compound & system & functional & remark & result \\
\hline
a-Si₃N₄ with 4.3 NH₂/nm² and 4.3 NH/nm² & reaction FC6H4NH2 → C6H5FN* + H* (by N-H scission, opening one of the surface's Si-N bonds), surface cell area 1.16 nm², p = 10 Pa & transition-state theory on ωB97M-V//r2SCAN+rVV10 & r2SCAN+rVV10 missed its lab check on sticking probabilities; a lower path may exist; its edge-sharing tetrahedra may be unusually reactive; one patch of a glass that a learned potential made; the adsorbed and transition states count from slightly different forms of the surface; the product can fall back, so it assumes a further step that takes 1 s; the slab has a lower form & log10 of the net rate per site in s⁻¹, ignoring competing reactions (150 °C) -10.2; log10 of the net rate per site in s⁻¹, ignoring competing reactions (250 °C) -8.6; log10 of the net rate per site in s⁻¹, ignoring competing reactions (350 °C) -8.6; log10 of the net rate per site in s⁻¹, ignoring competing reactions (450 °C) -9.3 \\
O-bound (ethylcyclopentadienyl)ruthenium fragment from the reaction of (EtCp)2Ru with surface O-H (byproduct EtCpH) on amorphous Al₂O₃ having 7.2 OH per nm² & reaction Ru(EtCp)* + H2 → RuH(EtCp)* + H* (with that H on an atom that held the fragment), surface cell area 1.11 nm², p = 10 Pa & transition-state theory on optB88-vdW//r2SCAN+rVV10 & not checked against measurements; one patch of a glass that a learned potential made; the adsorbed molecule has a nearly broken bond; the product can fall back, so it assumes a further step that takes 1 s; the slab has a lower form & log10 of the net rate per site in s⁻¹, ignoring competing reactions (150 °C) -15.6; log10 of the net rate per site in s⁻¹, ignoring competing reactions (250 °C) -14.7; log10 of the net rate per site in s⁻¹, ignoring competing reactions (350 °C) -14.0; log10 of the net rate per site in s⁻¹, ignoring competing reactions (450 °C) -13.6 \\
amorphous SiO₂ film surface with an areal OH density of 4.1/nm² & reaction Ru(tmm)(CO)3 → Ru(tmm)(CO)2* + CO (Ru(tmm)(CO)3 = tricarbonyl(trimethylenemethane)ruthenium) at a full inhibitor layer of butanoic acid (bound by nPrCOOH + OH* → C4H7O2* + H2O; 3.4 per nm²), less one molecule per cell,, surface cell area 1.45 nm², p = 10 Pa & transition-state theory on rev-vdW-DF2//r2SCAN+rVV10 & not checked against measurements; an unconfirmed saddle; one patch of a glass that a learned potential made; the slab has a lower form; with estimated vibrations & log10 of the net rate per site in s⁻¹, ignoring competing reactions (150 °C) -15.7; log10 of the net rate per site in s⁻¹, ignoring competing reactions (250 °C) -13.0; log10 of the net rate per site in s⁻¹, ignoring competing reactions (350 °C) -11.2 \\
amorphous HfO2 with 6.7 OH per nm² & reaction [C4H9S]* + Hf(MeCp)2Me2 → Me* + [C4H9S]Hf(MeCp)2Me (Hf(MeCp)2Me2 = dimethylbis(methylcyclopentadienyl)hafnium) at a full inhibitor layer of butanethiol (bound by BuSH + OH* → C4H9S* + H2O; 3.3 per nm²), 1.19 nm² cell, gas at 10 Pa & transition-state theory on HSE06-D3(BJ)//r2SCAN+rVV10 & not checked against measurements; an unconfirmed saddle; in the adsorbed product the ligand only bridges to the surface; one patch of a glass that a learned potential made; the separated products may be too high; with estimated vibrations & log10 of the net rate per site in s⁻¹, ignoring competing reactions (150 °C) -11.8; log10 of the net rate per site in s⁻¹, ignoring competing reactions (250 °C) -10.3; log10 of the net rate per site in s⁻¹, ignoring competing reactions (350 °C) -9.2 \\